optB88-vdW//rev-vdW-DF2 gives the dissociation of SiH2N(C(CH3)(NCH3))(CH3)* into Me-amd* and SiH2* on Ir(111) (Me-amd: N,N'-dimethylacetamidinate) (remark: the same calculation in rev-vdW-DF2 missed its lab check) a forward barrier E_a,fwd, referenced to the adsorbed reactant of 0.96 eV. r²SCAN+rVV10//rev-vdW-DF2 predicts that C6* (chain) → CCCCC* + C* on Rh(211) (chain-C6: a chain of bare carbon atoms) (remark: the same calculation in rev-vdW-DF2 missed its lab check; the slab's lower magnetic state isn't used) has a forward barrier E_a,fwd, referenced to the adsorbed reactant of 1.11 eV. r²SCAN+rVV10//rev-vdW-DF2 gives cyclo[C(CH(CH3)2)CHCHC(CH2)CHCH]* → cyclo[C(C(CH3)2)CHCHC(CH2)CHCH]* + H* on Ru(0001) (remark: the same calculation in rev-vdW-DF2 missed its lab check) a forward barrier E_a,fwd, referenced to the adsorbed reactant of 0.45 eV. rev-vdW-DF2 gives SiH2CH2CHCH2* -> SiHCH2CHCH2* + H* on δ-Ni2Si(100) with Ni termination, in the b < a < c setting (remark: this method missed its lab check; the top lies below the separated reactants or products) a forward barrier E_a,fwd, referenced to the adsorbed reactant of 0.40 eV. r²SCAN+rVV10//rev-vdW-DF2 gives the CH2CH* fragmentation step giving CH2* + CH* on an Mo(321) slab (remark: the same calculation in rev-vdW-DF2 missed its lab check; the barrier may be too low, as DFT didn't follow the whole path) a forward barrier E_a,fwd, referenced to the adsorbed reactant of 0.85 eV. r²SCAN+rVV10//rev-vdW-DF2 predicts that the reaction SiClN(CH3)2* → N(CH3)2* + SiCl* on Si-terminated TaSi2(10-12) (remark: the same calculation in rev-vdW-DF2 missed its lab check) has a forward barrier E_a,fwd, referenced to the adsorbed reactant of 0.46 eV. r²SCAN+rVV10//rev-vdW-DF2 predicts that the reaction Ti(NH)F2* → Ti(NH)F* + F* on N/Ti-terminated TiN(100) (remark: the same calculation in rev-vdW-DF2 missed its lab check) has a forward barrier E_a,fwd, referenced to the adsorbed reactant of 1.86 eV. r²SCAN+rVV10//rev-vdW-DF2 gives direct dissociation of CH* to adsorbed C and adsorbed H over W(110) (remark: the same calculation in rev-vdW-DF2 missed its lab check) a forward barrier E_a,fwd, referenced to the adsorbed reactant of 1.27 eV. r²SCAN+rVV10//rev-vdW-DF2 gives the ligand dissociation step Al[MeC(NiPr)2]Cl2* → AlCl2* + MeC(NiPr)2* on the Al/Co-terminated (110) facet of CoAl (iPr-amd: N,N'-diisopropylacetamidinate) (remark: the same calculation in rev-vdW-DF2 missed its lab check; the program warned about an electronic state; the slab's lower magnetic state isn't used) a forward barrier E_a,fwd, referenced to the adsorbed reactant of 0.19 eV. RPBE//rev-vdW-DF2 predicts that *CH3C(CH)NCHCHN → *CH3C(C)NCHCHN + *H on the Al/Ni-terminated NiAl(110) facet has a forward barrier E_a,fwd, referenced to the adsorbed reactant of 1.06 eV. optB88-vdW//rev-vdW-DF2 predicts that the reaction cyclo[C(CHCH3)CCHCHCH]* → cyclo[C(CCH3)CCHCHCH]* + H* on Si-terminated NiSi2(111) (remark: the same calculation in rev-vdW-DF2 missed its lab check) has a forward barrier E_a,fwd, referenced to the adsorbed reactant of 1.23 eV. optB88-vdW//rev-vdW-DF2 gives the reaction Si3H8* → SiH3SiH2* + SiH3* on Ni/Si-terminated NiSi(111) precovered with 2.6 Si per nm² (1.16 nm² cell) (remark: the same calculation in rev-vdW-DF2 missed its lab check on clean surfaces' barriers; DFT didn't follow the whole path) a forward barrier E_a,fwd, referenced to the adsorbed reactant of 0.75 eV, a reverse E_a relative to isolated adsorbed products of 1.70 eV, a transition-state energy relative to the gas-phase reactant of 0.11 eV and a TS energy shift, covered minus clean surface, gas-referenced of -0.03 eV. optB88-vdW//rev-vdW-DF2 gives the decomposition of CH2NH2* into CHNH2* and H* over Si/Ti-terminated TiSi2(131) in the C54 phase (lattice constants ordered a < b < c) (remark: the same calculation in rev-vdW-DF2 missed its lab check) a forward barrier E_a,fwd, referenced to the adsorbed reactant of 0.93 eV. rev-vdW-DF2 gives *CH2CHCHCCCH2 → *CH2CCCHCHCH + *H on the Al/Ir-terminated IrAl(110) facet (remark: this method missed its lab check) a forward barrier E_a,fwd, referenced to the adsorbed reactant of 0.75 eV and a transition-state energy relative to the gas-phase reactant of -2.70 eV. optB88-vdW//rev-vdW-DF2 gives the reaction H2* → 2 H* on Si-terminated tetragonal MoSi2(112) precovered with 14.5 O per nm² (cell cross-section 1.24 nm^2) (remark: the same calculation in rev-vdW-DF2 missed its lab check on clean surfaces' barriers; the surface itself rearranges; the layer has a lower arrangement that the search missed; may include a further rebuilding of the surface) a forward barrier E_a,fwd, referenced to the adsorbed reactant of 1.04 eV and a reverse E_a relative to isolated adsorbed products of 2.28 eV. r²SCAN+rVV10//rev-vdW-DF2 predicts that the splitting of SiI3CH2CHCH2* into CH2CHCH2* and SiI3* on the CoSi2(111) surface with silicon as the outermost layer (remark: the same calculation in rev-vdW-DF2 missed its lab check) has a forward barrier E_a,fwd, referenced to the adsorbed reactant of 1.47 eV and a transition-state energy relative to the gas-phase reactant of 0.23 eV. RPBE//rev-vdW-DF2 predicts that the reaction SiN(C(CH3)(NCH(CH3)2))(CH(CH3)2)* → iPr-amd* + Si* on Co(0001) (iPr-amd: N,N'-diisopropylacetamidinate) (remark: the barrier may be far too high, as the path may not begin at the reactant's lowest pose) has a forward barrier E_a,fwd, referenced to the adsorbed reactant of 1.27 eV. r²SCAN+rVV10//rev-vdW-DF2 predicts that CH3C(CH2)2NH2(ad) → CH3C(CH)(CH2)NH2(ad) + H(ad) on β-Mo2N(001) (Mo/N-terminated) (remark: the same calculation in rev-vdW-DF2 missed its lab check) has a forward barrier E_a,fwd, referenced to the adsorbed reactant of 0.67 eV. RPBE//rev-vdW-DF2 predicts that *CH4 → *CH3 + *H on the Al/Sc-terminated Al3Sc(111) facet has a forward barrier E_a,fwd, referenced to the adsorbed reactant of 1.56 eV and a transition-state energy relative to the gas-phase reactant of 1.65 eV. rev-vdW-DF2 predicts that the reaction Ta(N(CH3)2)5(NH2)* → Ta(N(CH3)2)5* + NH2* on N-terminated ε-TaN(10-11) (remark: this method missed its lab check) has a forward barrier E_a,fwd, referenced to the adsorbed reactant of 0.78 eV. optB88-vdW//rev-vdW-DF2 predicts that the reaction Hf(HN(CH3)2)(N(CH3)2)N* → Hf(N(CH3)2)N* + HN(CH3)2* on Hf/N-terminated HfN(100) (remark: the same calculation in rev-vdW-DF2 missed its lab check; the program warned about an electronic state) has a forward barrier E_a,fwd, referenced to the adsorbed reactant of 0.63 eV. RPBE//rev-vdW-DF2 gives the surface reaction CH3CHC* → CH2CHC* + H* on the Si-terminated IrSi(011) surface (axes b < a < c) a forward barrier E_a,fwd, referenced to the adsorbed reactant of 1.04 eV. rev-vdW-DF2 gives the reaction CH3CH(C)NCHC* → CH3C(C)NCHC* + H* on Ni(111) (remark: this method missed its lab check) a forward barrier E_a,fwd, referenced to the adsorbed reactant of 0.55 eV. r²SCAN+rVV10//rev-vdW-DF2 gives *AlH2F → *AlH2 + *F on the Al/Rh-terminated RhAl(110) facet (remark: the same calculation in rev-vdW-DF2 missed its lab check; the saddle has no imaginary mode on a rigid slab) a forward barrier E_a,fwd, referenced to the adsorbed reactant of 1.52 eV and a transition-state energy relative to the gas-phase reactant of -2.06 eV. RPBE//rev-vdW-DF2 gives CH3C_ads → CH2C_ads + H_ads on aluminum-terminated RuAl(100) a forward barrier E_a,fwd, referenced to the adsorbed reactant of 0.79 eV. rev-vdW-DF2 predicts that dissociation of adsorbed C2H2 into CHC* and H* on Si-terminated t-WSi2(112) (tetragonal) (remark: this method missed its lab check) has a forward barrier E_a,fwd, referenced to the adsorbed reactant of 0.89 eV and a transition-state energy relative to the gas-phase reactant of -1.38 eV. rev-vdW-DF2 predicts that the reaction Zr(CH3NCH2)* → Zr* + CH3NCH2* on Si-terminated ZrSi2(021) (axes c < a < b) (remark: this method missed its lab check) has a forward barrier E_a,fwd, referenced to the adsorbed reactant of 1.11 eV. rev-vdW-DF2 gives the dissociation of adsorbed OH into adsorbed H and O on Cu(111) (remark: this method missed its lab check) a forward barrier E_a,fwd, referenced to the adsorbed reactant of 1.64 eV.